DFT results

crystal, symmetry, method, remark, energy relative to the P-1 structure [meV/atom]
Al2O5Si, "Cmcm, no. 63", DFT (LDA), doubtful: it includes the strain energy of another functional's geometry, 73.72
eta2-AlCu, -, SevenNet-0 (machine-learned potential), -, 0.00